| Crystal | Symmetry | Theory | Result |
|---|---|---|---|
| MnRh6Ga | P4/mmm | DFT (r2SCAN) | electric field gradient (EFG) Vzz at manganese nuclei 0.12 ×10²¹ V/m²; asymmetry parameter η of the Mn EFG tensor 0.00; abs(CQ) for Mn 0.972 MHz; highest Mn NQR frequency 0.292 MHz; electric field gradient (EFG) Vzz at gallium nuclei 0.33 ×10²¹ V/m²; asymmetry parameter η of the Ga EFG tensor 0.00 |
| SrCa2AuN | P4/mmm, #123 | DFT (r2SCAN) | electric field gradient (EFG) Vzz at strontium nuclei -18.8 ×10²¹ V/m²; asymmetry parameter η of the Sr EFG tensor 0.00; abs(CQ) for Sr 139 MHz; highest Sr NQR frequency 23.2 MHz; electric field gradient (EFG) Vzz at calcium nuclei -11.3 ×10²¹ V/m²; asymmetry parameter η of the Ca EFG tensor 0.10 |
| CaRh3Si2 | P6/mmm, #191 | DFT (r2SCAN) | electric field gradient (EFG) Vzz at silicon nuclei -3.32 ×10²¹ V/m²; asymmetry parameter η of the Si EFG tensor 0.00 |
| HfTi2Al5 | I4/mmm, #139 | DFT (r2SCAN) | electric field gradient (EFG) Vzz at hafnium nuclei -1.62 ×10²¹ V/m²; asymmetry parameter η of the Hf EFG tensor 0.00; abs(CQ) for Hf 132 MHz; highest Hf NQR frequency 28.3 MHz; electric field gradient (EFG) Vzz at titanium nuclei 2.48 ×10²¹ V/m²; asymmetry parameter η of the Ti EFG tensor 0.00 |
| LaZrRh | P4/nmm, #129 | DFT (r2SCAN) | electric field gradient (EFG) Vzz at lanthanum nuclei 4.46 ×10²¹ V/m²; asymmetry parameter η of the La EFG tensor 0.00; abs(CQ) for La 22.2 MHz; highest La NQR frequency 4.76 MHz; electric field gradient (EFG) Vzz at zirconium nuclei 6.11 ×10²¹ V/m²; asymmetry parameter η of the Zr EFG tensor 0.00 |
| SrCaMnRuO6 | P2_1, #4 | r2SCAN+U | electric field gradient (EFG) Vzz at strontium nuclei -4.53 ×10²¹ V/m²; asymmetry parameter η of the Sr EFG tensor 0.73; abs(CQ) for Sr 33.4 MHz; highest Sr NQR frequency 5.32 MHz; electric field gradient (EFG) Vzz at calcium nuclei -1.90 ×10²¹ V/m²; asymmetry parameter η of the Ca EFG tensor 0.37 |
| LaMg4 | I4/m, #87 | DFT (r2SCAN) | electric field gradient (EFG) Vzz at lanthanum nuclei -2.43 ×10²¹ V/m²; asymmetry parameter η of the La EFG tensor 0.00; abs(CQ) for La 12.1 MHz; highest La NQR frequency 2.60 MHz; electric field gradient (EFG) Vzz at magnesium nuclei 0.33 ×10²¹ V/m²; asymmetry parameter η of the Mg EFG tensor 0.59 |
| CaCu9Al4 | I4/mcm, #140 | DFT (r2SCAN) | electric field gradient (EFG) Vzz at calcium nuclei -0.14 ×10²¹ V/m²; asymmetry parameter η of the Ca EFG tensor 0.00; abs(CQ) for Ca 0.139 MHz; highest Ca NQR frequency 0.030 MHz; electric field gradient (EFG) Vzz at aluminum nuclei -1.51 ×10²¹ V/m²; asymmetry parameter η of the Al EFG tensor 0.16 |
| TlSr2ScO5 | Ima2, #46 | DFT (r2SCAN) | electric field gradient (EFG) Vzz at thallium nuclei -31.8 ×10²¹ V/m²; asymmetry parameter η of the Tl EFG tensor 0.21; electric field gradient (EFG) Vzz at strontium nuclei -3.84 ×10²¹ V/m²; asymmetry parameter η of the Sr EFG tensor 0.97; abs(CQ) for Sr 28.3 MHz; highest Sr NQR frequency 4.34 MHz |
| Ti3Rh2Au3 | P-62m, #189 | DFT (r2SCAN) | electric field gradient (EFG) Vzz at titanium nuclei 3.40 ×10²¹ V/m²; asymmetry parameter η of the Ti EFG tensor 0.49; abs(CQ) for Ti 20.3 MHz; highest Ti NQR frequency 4.25 MHz; electric field gradient (EFG) Vzz at rhodium nuclei 5.33 ×10²¹ V/m²; asymmetry parameter η of the Rh EFG tensor 0.00 |
| K2NaCuCl5 | Cmc21 | r2SCAN+U+rVV10 | electric field gradient (EFG) Vzz at sodium nuclei 0.68 ×10²¹ V/m²; asymmetry parameter η of the Na EFG tensor 0.42; abs(CQ) for Na 1.71 MHz; highest Na NQR frequency 0.881 MHz; electric field gradient (EFG) Vzz at copper nuclei 22.4 ×10²¹ V/m²; asymmetry parameter η of the Cu EFG tensor 0.30 |
| Sc4Fe3In16 | P4/mmm | DFT (r2SCAN) | electric field gradient (EFG) Vzz at scandium nuclei 0.89 ×10²¹ V/m²; asymmetry parameter η of the Sc EFG tensor 0.68; abs(CQ) for Sc 4.72 MHz; highest Sc NQR frequency 0.961 MHz |
| C14H11Cl2NO | Cc, #9 | r2SCAN+rVV10 | electric field gradient (EFG) Vzz at oxygen nuclei -14.3 ×10²¹ V/m²; asymmetry parameter η of the O EFG tensor 0.38; abs(CQ) for O 8.88 MHz; highest O NQR frequency 2.59 MHz; electric field gradient (EFG) Vzz at nitrogen nuclei -6.99 ×10²¹ V/m²; asymmetry parameter η of the N EFG tensor 0.37 |
| Li4CuZnGa2 | P-4m2, #115 | DFT (r2SCAN) | electric field gradient (EFG) Vzz at copper nuclei 0.05 ×10²¹ V/m²; asymmetry parameter η of the Cu EFG tensor 0.00; abs(CQ) for Cu 0.290 MHz; highest Cu NQR frequency 0.145 MHz; electric field gradient (EFG) Vzz at zinc nuclei -0.17 ×10²¹ V/m²; asymmetry parameter η of the Zn EFG tensor 0.00 |
| In2GaCl3 | P-1, #2 | r2SCAN+rVV10 | electric field gradient (EFG) Vzz at gallium nuclei -5.68 ×10²¹ V/m²; asymmetry parameter η of the Ga EFG tensor 0.26; abs(CQ) for Ga 23.5 MHz; highest Ga NQR frequency 11.9 MHz |
| NaTlMnCl4 | P2_1/m, #11 | r2SCAN+U+rVV10 | electric field gradient (EFG) Vzz at manganese nuclei -1.85 ×10²¹ V/m²; asymmetry parameter η of the Mn EFG tensor 0.98; abs(CQ) for Mn 14.8 MHz; highest Mn NQR frequency 3.93 MHz |
| CsMgPO4·6H2O | F-43m, #216 | DFT (r2SCAN) | electric field gradient (EFG) Vzz at phosphorus nuclei 0.00 ×10²¹ V/m² |
| NiSbS | P213 | DFT (r2SCAN) | electric field gradient (EFG) Vzz at nickel nuclei -0.14 ×10²¹ V/m²; asymmetry parameter η of the Ni EFG tensor 0.00; abs(CQ) for Ni 0.553 MHz; highest Ni NQR frequency 0.277 MHz; electric field gradient (EFG) Vzz at antimony nuclei 31.5 ×10²¹ V/m²; asymmetry parameter η of the Sb EFG tensor 0.00 |
| CsKMn2Cl6 | C2/c, #15 | r2SCAN+U+rVV10 | electric field gradient (EFG) Vzz at cesium nuclei 4.35 ×10²¹ V/m²; asymmetry parameter η of the Cs EFG tensor 0.12; abs(CQ) for Cs 0.360 MHz; highest Cs NQR frequency 0.077 MHz; electric field gradient (EFG) Vzz at potassium nuclei -0.72 ×10²¹ V/m²; asymmetry parameter η of the K EFG tensor 0.00 |
| YAg2Zn9 | R-3m | DFT (r2SCAN) | electric field gradient (EFG) Vzz at yttrium nuclei 2.42 ×10²¹ V/m²; asymmetry parameter η of the Y EFG tensor 0.00; electric field gradient (EFG) Vzz at silver nuclei 0.75 ×10²¹ V/m²; asymmetry parameter η of the Ag EFG tensor 0.00 |
| Ti6IrAs2 | P-62m | DFT (r2SCAN) | electric field gradient (EFG) Vzz at arsenic nuclei 1.58 ×10²¹ V/m²; asymmetry parameter η of the As EFG tensor 0.21; abs(CQ) for As 11.9 MHz; highest As NQR frequency 5.99 MHz |
| PbSn3Br8 | R-3m, #166 | r2SCAN+rVV10 | electric field gradient (EFG) Vzz at lead nuclei 5.67 ×10²¹ V/m²; asymmetry parameter η of the Pb EFG tensor 0.00; electric field gradient (EFG) Vzz at tin nuclei 2.12 ×10²¹ V/m²; asymmetry parameter η of the Sn EFG tensor 0.03 |
| Cs3CaCd2F9 | P-3m1 | DFT (r2SCAN) | electric field gradient (EFG) Vzz at calcium nuclei -0.01 ×10²¹ V/m²; asymmetry parameter η of the Ca EFG tensor 0.00; abs(CQ) for Ca 0.0095 MHz; highest Ca NQR frequency 0.002 MHz; electric field gradient (EFG) Vzz at cadmium nuclei 0.029 ×10²¹ V/m²; asymmetry parameter η of the Cd EFG tensor 0.00 |
| Ba2SbAs | Cm, #8 | r2SCAN+rVV10 | electric field gradient (EFG) Vzz at antimony nuclei 44.0 ×10²¹ V/m²; asymmetry parameter η of the Sb EFG tensor 0.01; abs(CQ) for Sb 577 MHz; highest Sb NQR frequency 173 MHz; electric field gradient (EFG) Vzz at arsenic nuclei 28.1 ×10²¹ V/m²; asymmetry parameter η of the As EFG tensor 0.01 |
| bixbyite Al2O3 | Ia-3 | DFT (r2SCAN) | electric field gradient (EFG) Vzz at oxygen nuclei -2.50 ×10²¹ V/m²; asymmetry parameter η of the O EFG tensor 0.45; abs(CQ) for O 1.55 MHz; highest O NQR frequency 0.448 MHz |
| Fe5Ge2 | C2/m, #12 | DFT (r2SCAN) | electric field gradient (EFG) Vzz at germanium nuclei -4.33 ×10²¹ V/m²; asymmetry parameter η of the Ge EFG tensor 0.01; abs(CQ) for Ge 20.5 MHz; highest Ge NQR frequency 3.42 MHz |
| Tl2SrFeCl6 | P2_1/c, #14 | r2SCAN+U+rVV10 | electric field gradient (EFG) Vzz at thallium nuclei -3.96 ×10²¹ V/m²; asymmetry parameter η of the Tl EFG tensor 0.24; electric field gradient (EFG) Vzz at strontium nuclei 1.30 ×10²¹ V/m²; asymmetry parameter η of the Sr EFG tensor 0.36; abs(CQ) for Sr 9.56 MHz; highest Sr NQR frequency 1.58 MHz |
| Pd5GaBi | P4/mmm, #123 | DFT (r2SCAN) | electric field gradient (EFG) Vzz at gallium nuclei -1.21 ×10²¹ V/m²; asymmetry parameter η of the Ga EFG tensor 0.00; abs(CQ) for Ga 5.02 MHz; highest Ga NQR frequency 2.51 MHz; electric field gradient (EFG) Vzz at bismuth nuclei -26.8 ×10²¹ V/m²; asymmetry parameter η of the Bi EFG tensor 0.00 |
| Zr3Si | P4_2/n, #86 | DFT (r2SCAN) | electric field gradient (EFG) Vzz at silicon nuclei 0.80 ×10²¹ V/m²; asymmetry parameter η of the Si EFG tensor 0.74 |
| KAu(SO4)2 | C2/c, #15 | DFT (r2SCAN) | electric field gradient (EFG) Vzz at potassium nuclei -0.68 ×10²¹ V/m²; asymmetry parameter η of the K EFG tensor 0.30; abs(CQ) for K 0.997 MHz; highest K NQR frequency 0.506 MHz; electric field gradient (EFG) Vzz at sulfur nuclei -6.01 ×10²¹ V/m²; asymmetry parameter η of the S EFG tensor 0.57 |
| Sr3Pd2Sb4 | C2/m, #12 | r2SCAN+rVV10 | electric field gradient (EFG) Vzz at palladium nuclei -5.68 ×10²¹ V/m²; asymmetry parameter η of the Pd EFG tensor 0.95; abs(CQ) for Pd 90.7 MHz; highest Pd NQR frequency 24.2 MHz |
| Ba3O2(AsO4) | Cmc2_1, #36 | DFT (r2SCAN) | electric field gradient (EFG) Vzz at arsenic nuclei -1.17 ×10²¹ V/m²; asymmetry parameter η of the As EFG tensor 0.62; abs(CQ) for As 8.82 MHz; highest As NQR frequency 4.69 MHz |